Computed values

With r2SCAN+D3(BJ), we obtain for Sn₂S₂SeTe [P3m1, trigonal] (biaxially strained by -0.75% in the (0001) plane) a density of states within about 0.2 eV of the Fermi level of 0.218 states/eV per atom.

Calculations on TiWO₅ [Pm, monoclinic] (biaxially strained by -2% in the (001) plane) with DFT (PBEsol) yield a mean electron mass of 0.63 electron masses.